DFT results

With PBEsol, we obtain for a sheet of In4Ga2Se5S (isotropic in-plane strain of +0.75%) (remark: doubtful) an ionisation energy of 6.0 eV.